Calculated properties

crystal  space group  system  method  remark  result
the aqueous cleavage of the Si-O bond of Si(OH)3-OGe(OH)3 (a cluster model of SiGe's oxide) by water (helped by H3PO4)  -  3 further explicit waters, etchant at 1 mol/L, associative path  PBE0-D3(BJ)/SMD//B3LYP-D4  this method missed its lab check; in ωB97M-V/SMD it lies below a neighboring minimum, so is no barrier from that side  ΔG‡(TS1) vs. separated reactants (Si–O formation, 25 °C) 58.7 kJ mol⁻¹
amorphous In2O3  -  In atom (bonded to 5 O; 2.53 Å from the defect) at interstitial H (charge +1; as a hydroxyl; nearest metals In at 2.5 Å, In at 2.6 Å, In at 2.9 Å, In at 3.1 Å and In at 3.3 Å)  HSE06 on r²SCAN geometries  such values missed their lab check, which had only other elements; a learned potential made the glass; the structure isn't a minimum in HSE06  quadrupole coupling constant C_Q of ¹¹⁵In 353 MHz
amorphous Al2O3 with 7.2 OH per nm²  -  reaction C4H12NOSi* + H2O → C4H13NOSi + OH* at a full inhibitor layer of bis(dimethylamino)dimethylsilane (bound by SiMe2(NMe2)2 + H* → SiC4H12N* + C2H7N; 1.8 per nm²), 1.11 nm² cell  HSE06-D3(BJ)//r²SCAN+rVV10  r2SCAN+rVV10 missed its lab check on layers' densities and losses; one patch of a glass that a learned potential made; the slab has a lower form  E_TS − E_IS, with the adsorbed state as initial state (IS) 1.20 eV; transition-state energy relative to the separated reactants 0.47 eV; energy of the adsorbed products relative to the separated reactants 0.42 eV; ΔE, separated reactants → separated products 1.11 eV; byproduct desorption energy, E_des 0.69 eV
CH₃NH adsorbate on Ni-terminated δ-Ni₂Si(100) (lattice axes b < a < c)  -  -  rev-vdW-DF2  -  net adsorbate charge (Bader partitioning of the electron density) -0.61 e; adsorption-induced work function change at a coverage of one adsorbate per 1.05 nm² -0.53 eV; highest harmonic wavenumber of the adsorbate 3363 cm⁻¹
methylated a-SiO₂ (SiOCH model) with 2.8 Si-CH₃ and 1.4 OH per nm²  -  reaction O-H* + Ru(dmpd)2 → O-Ru(dmpd)* + Hdmpd (Ru(dmpd)2 = bis(2,4-dimethylpentadienyl)ruthenium) at a full inhibitor layer of acetic acid (bound by AcOH + OH* → C2H3O2* + H2O; 0.7 per nm²), 1.45 nm² surface unit cell  optB88-vdW//r²SCAN+rVV10  not checked against measurements; a higher saddle may lie on the way; from a constrained structure, not a true saddle; one patch of a glass that a learned potential made; the slab may have a lower form; the true top may be higher  transition-state energy relative to the separated reactants 1.73 eV; E_TS − E_IS, with the adsorbed state as initial state (IS) 2.57 eV; shift of the transition-state energy by the inhibitor, inhibited less uninhibited surface, each at its best site 1.56 eV
tetragonal rutile tin dioxide  -  N–H complex (N_{O}–Hᵢ), charge +1, spin 1/2, about Cs symmetry, nucleus: O with 3 Sn at 2.06 to 2.07 Å, 2.93 Å from the atom with the most spin, mean of 2 alike  HSE06  a lower, rearranged state exists  ¹⁷O isotropic hyperfine coupling constant -0.32 MHz; electron–nuclear dipolar coupling constant T for ¹⁷O (A∥ = A_iso + 2T) -1.61 MHz; C_Q(¹⁷O) 6.43 MHz; quadrupole asymmetry parameter 0.12; site spin magnetisation (Voronoi-cell integration) 0.006 electrons; integrated p spin density inside the atomic PAW sphere 0.005 electrons
bare Cu(111) surface  -  N atom (bonded to 2 C and Si) of intact adsorbed SiH3(NiPr2), 1.14 nm⁻² coverage  r²SCAN ΔSCF on r²SCAN+rVV10 geometries  its lab check passed, but had no case like this; at best metastable, as a reacted form is lower  N 1s core-electron binding energy (CEBE) from E_F on a scale anchored to one measured line 398.08 eV
tetragonal P42/nmc ZrO₂ with Sr substituting 3.12% of the cation sites and charge-compensating vacancies on 1.56% of the O sites  -  coherent with the (001) plane of the polar phase at -3% biaxial strain, in its own most stable orientation, one SQS supercell (Zr₃₁SrO₆₃)  LDA  not checked against measurements  mean electronic dielectric constant 5.52
isolated neutral Be–Cu atom pair  -  b = 0 trajectory on the lowest electronic state found, as a function of relative translational energy  scalar-relativistic Hartree-Fock  not checked against measurements  distance of closest approach at 1000 eV 0.2942 Å; distance of closest approach at 3000 eV 0.1791 Å
P63mc 4H-SiC with 2.78% B occupancy of the Si sublattice (1.3×10²¹ cm⁻³)  -  dopants: neutral and periodic, site: hexagonal, neighbors: 4 C, lattice: undoped r2SCAN, site symmetry: 3m, SOC: off  LAK on r²SCAN geometries  the same calculation in HSE06 missed its lab check; another form is close in energy, and other methods may prefer it  Drude effective mass for an equal density of holes in the rigid bands of the undoped host 1.06 mₑ; unscreened plasmon energy of the undoped host at matched hole density in the rigid-band approximation (RBA) 1.32 eV
isolated neutral Co–Cd atom pair  -  lowest electronic state obtained, classical binary collision, repulsive part of the potential only, cadmium on cobalt at rest, incident energy in the lab frame  scalar-relativistic r²SCAN  not checked against measurements  nuclear stopping cross-section ε_n at an incident energy of 291 eV 563 eV Å²; nuclear stopping cross-section ε_n at an incident energy of 872 eV 1040 eV Å²; nuclear stopping cross-section ε_n at an incident energy of 2907 eV 1870 eV Å²; nuclear stopping cross-section ε_n at an incident energy of 8722 eV 3050 eV Å²
C at the coincidence interface of Cu(111) with Ti(0001)  -  one solute atom per 0.66 nm², matched at 4:3 surface cells, rotated by 30°, Ti strained by -0.6% and -0.6%  r²SCAN  not checked against measurements; an idealized interface, with no sites tried inside the Ti; a lower, rearranged form isn't counted; the conductor would break within itself first  ΔE_FS of an interstitial solute, bulk Cu site to Cu fracture surface (negative if bound) -0.28 eV
SiCH₂CHCH₂* dissociation to CH₂CHCH₂* and Si* on NiSi(111) with mixed Ni/Si termination  -  -  optB88-vdW//rev-vdW-DF2  the same calculation in rev-vdW-DF2 missed its lab check; a pose that displaces a surface atom is lower  activation barrier relative to the adsorbed reactant 0.19 eV
the gas-phase dissociation RhClBr⁻ → RhCl⁻ + Br  -  -  ωB97M-V//ωB97X-D3(BJ)  not checked against measurements; spin-contaminated  dissociation energy at 0 K 4.41 eV
TS2 for cleavage of the Sn–O bond of the SnO₂ model cluster Sn(OH)₃-OSn(OH)₃ by HF in water  -  1 further explicit water, etchant at 1 mol/L, a path on which the metal first binds the new group; at this point: Sn-O breaks  B3LYP-D4/C-PCM  -  tin–oxygen separation along the bond to the leaving group 3.298 Å; magnitude of the imaginary vibrational frequency 62 cm⁻¹
dissociative attachment process e + ZrClBr → Br + ZrCl⁻ in the gas phase  -  -  PBE0-D3(BJ)//ωB97X-D3(BJ)  not checked against measurements  minimum energy thermochemically required for the reaction at 0 K 3.68 eV
AlB2-type niobium diboride  -  single-crystalline, (112̄0) top surface, I ∥ [0001], specularity parameter p = 0 at all surfaces  r²SCAN + a Boltzmann size-effect model  not checked against measurements; its bulk resistivity comes from a calculation that missed its lab check  resistivity at 295 K for a film thickness of 5 nm 15.6 micro-ohm cm; resistivity at 295 K for a film thickness of 10 nm 12.5 micro-ohm cm; resistivity at 295 K for a film thickness of 20 nm 10.9 micro-ohm cm
reaction MoO2(CH3C(O)CHC(CH2)O)(acac)* → MoO2(acac)* + CH3C(O)CHC(CH2)O* on Mo(111)  -  acac: acetylacetonate  rev-vdW-DF2  this method missed its lab check  activation barrier relative to the adsorbed reactant 0.57 eV
gaseous SiCl2(OEt)  -  name: dichloro(ethoxo)silicon  PBE0-D3(BJ)//ωB97X-D3(BJ)  not checked against measurements  vertical ionization potential 8.53 eV; adiabatic IE 7.23 eV; vertical electron affinity (VEA) 1.23 eV; electron affinity E(optimized neutral) − E(optimized anion) 2.42 eV; anion VDE 3.38 eV
gas-phase dissociation ZrCl3(OMe) → ZrCl2(OMe) + Cl  -  -  ωB97M-V//ωB97X-D3(BJ)  not checked against measurements  BDE(0 K) 4.98 eV
Si–Si bond-breaking reaction in H2O solution between the OH⁻ anion and an edge SiH₂-Si unit of the H-saturated Si10 cage representing a silicon (100) facet  -  1 M etchant, 3 more waters treated explicitly, associative channel  ωB97M-V/C-PCM//B3LYP-D4  this method missed its lab check  Gibbs free energy of activation ΔG‡ at 25 °C for the greatest climb from the reactants or any previously reached minimum 45.2 kJ mol⁻¹; per-bond log10 TST rate (rate in s⁻¹) for 1 M etchant at T = 25 °C 4.9
gas-phase fragmentation of precursor ion CF₃CHF⁺ to product ion CF₃⁺ and neutral CHF  -  parent molecule: 1,2,2,2-tetrafluoroethyl radical  ωB97M-V//ωB97X-D3(BJ)  not checked against measurements  dissociation energy at 0 K 3.25 eV
otherwise Cl-passivated Si(001)-2×1 surface  -  reaction SiH2I2(g) → SiH2I* + I* (dissociative adsorption) at the two atoms of one dimer (bare Si and bare Si), surface cell area 2.36 nm²  transition-state theory on HSE06-D3(BJ)//r²SCAN+rVV10  r2SCAN+rVV10 missed its lab check on barriers  log10 of the rate coefficient in s⁻¹ for crossing the barrier out of the adsorbed state at 400 °C 11.9; log10 of the rate coefficient in s⁻¹ for crossing the barrier out of the adsorbed state at 600 °C 11.9; log10 of the rate coefficient in s⁻¹ for crossing the barrier out of the adsorbed state at 800 °C 12.0; log10 of the rate coefficient in s⁻¹ for crossing the barrier out of the adsorbed state at 1000 °C 12.0
NH₃ attack on a Si(OH)₂F-OSiH₃ cluster representing SiO₂ with Si–O bond rupture in aqueous medium  -  1 M etchant, 3 more waters treated explicitly, associative channel  LC-ωPBE-D3(BJ)/SMD//B3LYP-D4  this method missed its lab check; the change with temperature is unreliable  per-bond log10 TST rate (rate in s⁻¹) for 1 M etchant at T = 80 °C -2.3
zincblende indium arsenide  -  substitutional B on the As site (B_{As}), 1E20 defects/cc, defect charge -2, free-carrier scattering off  HSE06 (partly with r²SCAN force constants) + T-matrix and Boltzmann transport  the same calculation in r2SCAN missed its lab check on dopants that give free carriers; the defect's scattering is probably a little low  thermal conductivity (lattice part, 200 K) 30.8 W/m·K; thermal conductivity (lattice part, 400 K) 15.5 W/m·K; thermal conductivity (lattice part, 600 K) 9.98 W/m·K
HfAl  Cmcm, orthorhombic  interstitial C atom (Cᵢ)  r²SCAN + defect scattering theory  not checked against measurements  direction-averaged residual resistivity per atomic percent in the dilute limit 13.9 μΩ cm per at.%; dρ_0,a/dc (c → 0) 7.94 μΩ cm per at.%; b-axis residual resistivity per atomic percent in the dilute limit 18.5 μΩ cm per at.%; specific residual resistivity along the c axis (dilute limit) 15.3 μΩ cm per at.%
ScF3(100) at its fivefold site  -  reaction Sc(TMEDA)* + 3 F* → Sc vacancy + ScF3(TMEDA)(g) (TMEDA = tetramethylethylenediamine) at a top Sc atom (originally bonded to 5 F), 1.62 nm² cell  r²SCAN+rVV10  not checked against measurements; the vacancy's form may be peculiar to r2SCAN+rVV10  ΔE_des of the etch product 5.26 eV
3C-SiC  F-43m  Ba on C's site, charge +4  HSE06  from a small supercell, whose images affect the defect strongly  onsite force constant Φ_ii of the barium atom along any direction 9.8 eV/Å²
H/Si₀.₅Ge₀.₅(100)-(2×1) (two H per dimer, one on each atom)  -  reaction Si-H* + Hf(NMe2)4 → Si-Hf(NMe2)3* + HNMe2 (Hf(NMe2)4 = tetrakis(dimethylamido)hafnium), lateral cell area 1.22 nm², under 10 Pa of gas  transition-state theory on r²SCAN+rVV10  this method missed its lab check on sticking probabilities; a lower path may exist; one random arrangement of the alloy; with estimated vibrations  log10 of the first-order pre-exponential factor for reaction of the adsorbed species in s⁻¹ at 250 °C 12.6; log10 of the rate constant from the adsorbed state in s⁻¹ at 250 °C 7.3
reduced-density amorphous InGaZnO₄ (ρ = 5.24 g cm⁻³)  -  Ga atom (neighbours O at 1.88, 1.89, 1.90 and 2.04 Å; nearest metal Zn at 3.01 Å; 1.94 Å from the defect) at an O vacancy (charge +1; the missing O was bonded to 1 In, 2 Ga and 1 Zn; nearest metals Ga at 1.8 Å, Ga at 1.9 Å, In at 2.7 Å, Zn at 2.9 Å and Zn at 3.7 Å)  HSE06 on r²SCAN geometries  not checked against measurements; a learned potential made the glass; this method's Ga and In couplings were 30 to 70% too small in two measured radicals; the isotropic part lacks core polarization; this form is never the stable one in HSE06  A_iso(⁶⁹Ga) 197 MHz; smallest-magnitude ⁶⁹Ga A-tensor principal value 177 MHz; ⁶⁹Ga hyperfine principal value (intermediate in magnitude) 179 MHz; largest-magnitude principal value of the ⁶⁹Ga hyperfine tensor 234 MHz
interstitial fluorine at the commensurate interface between C54-phase TiSi₂(001) and titanium-terminated TiN(111)  -  area per solute 1.38 nm², commensurate at 7:19 surface cells, twist angle of 4.2°, in-plane strains of -3.1% and -3.6% in TiN, lattice axes labelled a < b < c  RPBE  not checked against measurements; an idealized interface, with no sites tried inside the TiN; the host has moments that may be an artifact; the interface was relaxed in a higher electronic state  segregation energy for the energetically preferred site, interstitial solute in bulk TiSi₂ as reference (negative = stable segregation) -2.73 eV
5-layer stack of MoS2 in AbA BcB CaC BcB AbA stacking  -  stacking listed bottom to top, anions in uppercase  r²SCAN+rVV10  not checked against measurements  atom-averaged electrostatic potential of layer 2 minus that of layer 1 (counting from the bottom) -46.9 mV; number of electrons transferred per unit area from layer 1 to layer 2 above it 1.68 ×10¹² cm⁻²; atom-averaged electrostatic potential of layer 3 minus that of layer 2 (counting from the bottom) -54.9 mV; number of electrons transferred per unit area from layer 2 to layer 3 above it 1.78 ×10¹² cm⁻²; atom-averaged electrostatic potential of layer 4 minus that of layer 3 (counting from the bottom) 54.9 mV; number of electrons transferred per unit area from layer 3 to layer 4 above it -1.78 ×10¹² cm⁻²